Simulation summary

RPBE gives bcc Mo Σ3 (111)[1-10] symmetric tilt grain boundary containing In solute (solute concentration at the boundary of 1 atom/0.69 nm²) (remark: the same calculation in r2SCAN missed its lab check) a segregation energy from a substitutional site in bulk Mo (negative if bound) (most stable site) of -1.08 eV.
DFT-r2SCAN predicts that C on Si's site next to S on Si's site in diamond cubic Si (space group Fd-3m) (charge +1, C3v symmetry, atom: the defect's C, with 3 Si as neighbours) has an on-site force constant (stiffest axis, with all other atoms held) of 19.4 eV/Å², an on-site force constant (middle axis, with all other atoms held) of 19.1 eV/Å² and an on-site force constant (softest axis, with all other atoms held) of 5.85 eV/Å².
DLPNO-CCSD(T)/CBS//B3LYP-D4 plus ωB97M-V/SMD solvation with no outer waters and a literature proton hydration energy predicts that the deprotonation of aqueous C6H8NO6⁻ to give C6H7NO6²⁻ and H⁺ (ligand, in any protonation state: nitrilotriacetate) (remark: the same calculation in ωB97M-V/SMD missed its lab check; the method's mean absolute error on like measurements is 3.2 log units) has a pKa at 25 °C of 5.1.
RPBE ΔSCF on r2SCAN+rVV10 geometries gives a C atom (in C2H5Zn; bonded to 3 H and C) of reacted ZnEt2 (split into C2H5Zn (on W) and C2H5 (on W)) on bare (110)-oriented tungsten surface (adsorbed at a surface density of 0.88 × 10¹⁴ per cm²) (remark: its lab check passed, but had no case like this; other products may be lower; a charge-transfer final state, so the main line may lie higher) a core-level C 1s binding energy (from the Fermi level, calibrated to one measured line) of 284.37 eV.
ωB97X-D3(BJ) gives gaseous RhCl(OH)⁻ (triplet, anion of: chloro(hydroxo)rhodium) a Rh-Cl distance of 2.321 Å, a Rh-O distance of 1.982 Å and a Cl-Rh-O angle of 176 degrees.
DFT-r2SCAN predicts that Pca2₁ ZrO2 with 3.12% Mg on cation sites, compensated by vacancies on 1.56% of O sites ((001) thin film under -1% biaxial strain, one quasirandom Zr31MgO63 supercell) (remark: not checked against measurements) has a mean static permittivity (at fixed strain) of 24.8, a static permittivity normal to the film (at fixed strain) of 27.7, a mean optical permittivity of 4.96, a static permittivity along the long axis a (at fixed strain) of 20.9, a static permittivity along b (at fixed strain) of 25.7 and a static permittivity along the polar axis c (at fixed strain) of 27.7.
r2SCAN+rVV10 predicts that a w-Al0.67Sc0.33N(0001) capacitor with MoO2-terminated SrMoO3(001) electrodes under short-circuit boundary conditions (8 cation planes thick, ordered alloy with zigzag chains of the rarer cation, cubic perovskite SrMoO3 strained to fit the film, single domain, polarity named as it started, at the interface that the polarization points toward) (remark: not checked against measurements; the film didn't stay uniform, so its phase and any polarization are only the starting ones; an electrode reconstructed; an interface reacted) has an areal density of contacts from the film's N to the electrode's Mo of 6.0 per nm², a shortest length of contacts from the film's N to the electrode's Mo of 2.27 Å, a mean length of contacts from the film's N to the electrode's Mo of 2.37 Å, an areal density of contacts from the film's Al to the electrode's Mo of 12.1 per nm², a shortest length of contacts from the film's Al to the electrode's Mo of 2.48 Å and a mean length of contacts from the film's Al to the electrode's Mo of 2.78 Å.
LC-ωPBE-D3(BJ)/SMD//B3LYP-D4 gives the aqueous cleavage of the Si-N bond of SiF3-N(SiH3)2 (a cluster model of silicon nitride) by water (helped by ethylenediamine) (3 further explicit waters, etchant at 1 mol/L, associative path) (remark: this method missed its lab check; the change with temperature is unreliable; ωB97M-V's Si-N barriers are far below those from measured etch rates) a log10 of the Eyring rate per bond in s⁻¹ (80 °C, 1 mol/L of etchant) of 6.9.
LAK on r2SCAN geometries gives an O atom (bonded to 2 In and 1 Ga at 1.83 to 2.13 Å) in amorphous InGaZnO4 cooled from the melt at 270 K/ps (no defects, quench #1) (remark: such values missed their lab check; a learned potential made the glass; the sign means little, as η is near 1) a quadrupole coupling C_Q of ¹⁷O of -4.37 MHz.
PBE0-D3(BJ)//ωB97X-D3(BJ) predicts that gaseous Ni(SiH3)Cl (remark: the singlet is spin-contaminated, so the true gap may be twice this) has an energy of the singlet relative to the triplet of 30.7 kJ/mol.
r2SCAN with half a core hole predicts that an O atom (neighbours In at 2.07 Å (which has 6 O), Zn at 2.15 Å (5 O), In at 2.23 Å (6 O), In at 2.34 Å (6 O)) in amorphous phase of In-Ga-Zn-O with 5:1:3 cation stoichiometry (melt-quench model no. 2, without defects, 1 eV smearing, energy calibration from the experimental ZnO peak position) (remark: such values missed their lab check; a learned potential made the glass) has an onset of the O K-edge absorption (where the cross-section reaches 0.25 Mb) of 531.08 eV, a centroid of the O K-edge absorption (over 528 to 548 eV) of 538.04 eV, a peak energy of the O K-edge absorption (1st of 3 peaks) of 532.7 eV, a peak energy of the O K-edge absorption (2nd of 3 peaks) of 536.4 eV and a peak energy of the O K-edge absorption (3rd of 3 peaks) of 538.6 eV.
DFT-PBEsol predicts that wurtzite AlN co-doped with Ca (8.33% of cation sites) and Si (8.33% of cation sites) ((0001) layer biaxially strained by +2%, one quasi-random Al40Ca4Si4N48 structure, one polar domain) (remark: not checked against measurements) has an elastic constant C11 of 302 GPa, an elastic constant C12 of 106 GPa, an elastic constant C13 of 107 GPa, an elastic constant C33 of 260 GPa and an elastic constant C44 of 104 GPa.
transition-state theory on r2SCAN+rVV10 gives MoCl5 adsorbed on a full inhibitor layer of (dimethylamino)trimethylsilane (bound by SiMe3(NMe2) → SiC5H14N* + ½ H2; 1.8 per nm²) on bare Pt(111) (1.67 nm² cell) (remark: not checked against measurements; the inhibitors move aside, over an unknown barrier; with estimated vibrations) a Arrhenius activation energy of molecular desorption (400 °C) of 2.06 eV, a log10 of the prefactor of molecular desorption in s⁻¹ (400 °C) of 18.2, a log10 of the rate constant of molecular desorption in s⁻¹ (250 °C) of -1.7, a log10 of the rate constant of molecular desorption in s⁻¹ (400 °C) of 2.7 and a log10 of the rate constant of molecular desorption in s⁻¹ (550 °C) of 5.5.
transition-state theory on r2SCAN+rVV10 predicts that the reaction [C5H7O2]* + HfCp2Me2 → Me* + [C5H7O2]Hf(C5H5)2Me* (HfCp2Me2 = bis(cyclopentadienyl)dimethylhafnium) at a full inhibitor layer of acetylacetone (enol) (bound by Hacac + OH* → C5H7O2* + H2O; 3.3 per nm²) on non-crystalline HfO2 with 6.7 surface OH groups per square nanometer (1.19 nm² periodic slab, gas held at 10 Pa) (remark: not checked against measurements; a higher saddle may lie on the way; an unconfirmed saddle; one patch of a glass that a learned potential made; with estimated vibrations) has a Arrhenius activation energy of the reaction from the adsorbed state (250 °C) of 1.83 eV, a log10 of the prefactor of the reaction from the adsorbed state in s⁻¹ (250 °C) of 11.3, a log10 of the rate constant of the reaction from the adsorbed state in s⁻¹ (250 °C) of -6.3 and a log10 of the forward rate per site in s⁻¹, ignoring the reverse reaction (250 °C) of -14.9.
DLPNO-CCSD(T)/CBS//B3LYP-D4 plus ωB97M-V/SMD solvation gives the Si-O hydrolysis step in acidic wet etching of SiO2 (modeled by the Si(OH)2F-OSiH3 cluster) with aqueous H3O⁺ (microsolvated by 3 extra waters, 1 mol/L etchant, associative route) (remark: this method missed its lab check; in ωB97M-V/SMD it lies below a neighboring minimum, so is no barrier from that side; probably too high, as the hydronium must stay beside the bond) a Gibbs energy of the first transition state relative to the separated reactants (Si-O forms, 25 °C) of 65.2 kJ/mol.
rev-vdW-DF2 gives VSi2(11-20) (space group P6222, no. 180) (outer planes as cut: V2Si2/Si2/VSi2/V2Si4 at depths of 0.0/0.1/1.2/2.3 Å) (remark: not checked against measurements) a surface energy of 2.25 J/m2.
ωB97M-V/SMD//B3LYP-D4 predicts that the second intermediate in the aqueous cleavage of the Si-N bond of Si(NH2)3-NHSi(OH)3 (a cluster model of silicon nitride) by water (3 further explicit waters, in pure water, associative path; at this point: adduct) has a Si-N Wiberg bond order (bond to the leaving group) of 0.43, an intrinsic atomic orbital charge on the central Si of 1.73 e, an intrinsic atomic orbital charge on the leaving N of -0.96 e and a Si-O Wiberg bond order (new bond) of 0.71.
RPBE//r2SCAN+rVV10 gives the reaction HF(g) → HF(surface, split or whole) on hydroxylated wurtzite ZnO(0001), with 5.6 bridging OH per nm², after adsorbing 5.5 HF per nm² (1.08 nm² cell) (remark: not checked against measurements; a rebuilt layer, which a real surface needn't reach; the polar slab has an unscreened field) a mean reaction energy (from zero up to this coverage) of -1.15 eV and a mean reaction energy (from 3.7 per nm² up to this coverage) of -1.03 eV.
optB88-vdW//r2SCAN+rVV10 gives the reaction Ru(EtCp)2 → C14H17Ru* + H* (by C-H scission; Ru(EtCp)2 = bis(ethylcyclopentadienyl)ruthenium) at a full inhibitor layer of iodoethane (bound by EtI → C2H5* + I*; 2.7 per nm²), less one molecule per cell, on Cu (111), bare (supercell area of 1.48 nm²) (remark: not checked against measurements) a reaction energy (from the separated reactants to the adsorbed products) of -0.73 eV.
DD-PBE0 on HSE06 geometries gives germanium on the silicon site (GeSi) in β-Si3N4 (space group P63/m, no. 176) (charge -1, spin 1/2, about Cs symmetry, nucleus: Ge with 4 N at 1.88 to 1.92 Å, part of the defect and with the most spin) (remark: this charge is never the stable one; the isotropic part lacks core polarization) an isotropic ⁷³Ge hyperfine coupling a of -628 MHz and an axial ⁷³Ge hyperfine coupling b (A∥ = a + 2b) of -10.0 MHz.
LAK predicts that SnMo6Se8 Chevrel phase (geometry optimized at the r²SCAN level) has a ballistic conductance per area (across the (0001) plane) of 0.144 ×10¹⁵ S/m², a ballistic conductance per area (across the (10-10) plane) of 0.110 ×10¹⁵ S/m², a ballistic conductance per area (across the (11-20) plane) of 0.109 ×10¹⁵ S/m² and a ballistic conductance per area (across the (10-11) plane) of 0.124 ×10¹⁵ S/m².
r2SCAN+rVV10//rev-vdW-DF2 gives H2 adsorbed on Rh(111) with a precoverage of 3.0 CH2CHCH2 nm⁻² (A = 1.01 nm²) (remark: the same calculation in rev-vdW-DF2 missed its lab check on clean surfaces; an adsorbed state may be short-lived; it may split as it lands; the slab's lower magnetic state isn't used) an adsorption energy (negative if bound) of -0.50 eV and a change in adsorption energy from the clean surface (positive if weaker) of 0.16 eV.
DFT-PBEsol gives rock-salt GaN co-doped with 12.5 at.% Zn and 12.5 at.% Hf (cation basis) (zero pressure, one Ga36Zn6Hf6N48 SQS) (remark: not checked against measurements) a lattice constant a of 4.287 Å.
DFT-r2SCAN gives interstitial fluorine paired with a silicon-site vacancy (F_{i}–V_{Si}) in zinc-blende Si0.5Ge0.5 (ordered alloy, total magnetic moment 0 μB for q = +1 and 1 μB for q = 0) (remark: the same atoms are lower as another defect) a mass-weighted displacement ΔQ between the charge states (+1/0) of 2.99 amu^½ Å and a largest displacement of an atom between the charge states (+1/0) of 0.33 Å.
RPBE//rev-vdW-DF2 gives the reaction AlH(CH3)I* → Al(CH3)I* + H* on Al-terminated Al3Ta(110) (remark: the top lies below the separated reactants or products) an activation barrier from the adsorbed reactant of 0.44 eV and an energy of the transition state relative to the gas-phase reactant of -0.96 eV.
rev-vdW-DF2 with spin-orbit coupling gives a 5-layer stack of WS2 in AbA CaC AcA CbC BcB stacking (sites lettered from the bottom, anions in capitals) (remark: not checked against measurements) a conduction band minimum relative to the vacuum above (at 0.53 of the way from Γ to K) of -4.403 eV, a share of the conduction band minimum on layer 1 from the bottom of 2 %, a share of the conduction band minimum on layer 2 from the bottom of 14 %, a share of the conduction band minimum on layer 3 from the bottom of 51 %, a share of the conduction band minimum on layer 4 from the bottom of 28 % and a share of the conduction band minimum on layer 5 from the bottom of 5 %.
DFT-r2SCAN predicts that interstitial H in amorphous In-Ga-Zn-O with an In:Ga:Zn atomic ratio of 5:1:6 (N = 162 atoms, sample 6, E_F − E_CBM = 0, with respect to ½H2) (remark: a learned potential made the glass; not checked against measurements) has a formation energy at the most stable site (charge +1) of -1.13 eV and a formation energy at the most stable site (charge -1, counting only the hydride at -1) of 1.00 eV.
r2SCAN-D4//ωB97X-D3(BJ) gives gaseous HfI4 (name: hafnium tetraiodide) (remark: not checked against measurements) a vertical ionization energy of 8.94 eV, an adiabatic ionization energy of 9.18 eV and an adiabatic electron affinity of 1.57 eV.
DFT-HSE06 predicts that wurtzite AlN co-doped with Sr (8.33% of cation sites) and Sn (8.33% of cation sites) (zero pressure, one Al40Sr4Sn4N48 SQS) (remark: this method missed its lab check) has a calculated band gap (counting any defect levels) of 3.12 eV.
r2SCAN ΔSCF on r2SCAN+rVV10 geometries predicts that a C atom (in C14H17Ru; bonded to H, 2 C and Ru; one of 8 alike) of the adsorbed product of the step Ru(EtCp)2 → C14H17Ru* + H* (Ru(EtCp)2 dissociates at a C-H bond of an ethyl's CH3) on Ir(111) surface with a 1/4 ML (2×2) oxygen overlayer in fcc hollow sites (adsorbed at a surface density of 0.98 × 10¹⁴ per cm²) (remark: not checked against measurements; the product may have lower forms; the hole is probably overscreened in this small cell; a charge-transfer final state, so the main line may lie higher) has a core-level C 1s binding-energy shift (relative to C bonded to H, 2 C and Ru in gaseous Ru(EtCp)2, 1.43, 1.43 and 2.18 Å from its heavy neighbours, after adding the adsorbate-free surface's work function) of 0.02 eV and a final-state (screening) part of the C 1s shift (relative to C bonded to H, 2 C and Ru in gaseous Ru(EtCp)2, 1.43, 1.43 and 2.18 Å from its heavy neighbours, after adding the adsorbate-free surface's work function) of -1.27 eV.
CCSD(T)//ωB97X-D3(BJ) predicts that the gas-phase dissociative ionization e⁻ + SiMe2Cl → SiMe2⁺ + Cl + 2 e⁻ (remark: not checked against measurements) has a thermochemical threshold energy at 0 K of 11.57 eV.
DFT-r2SCAN predicts that a near-interface Si dangling bond with three Si neighbours in ZrO2/SiO2/Si(001) (depth 0.6 Å in the Si, upper (001) face against SiO2, interface 1) (remark: one site in one model; shallow levels aren't counted) has a stable charge with the Fermi level at the VBM of Si of 0.00 e and a stable charge with the Fermi level at the CBM of Si of -1 e.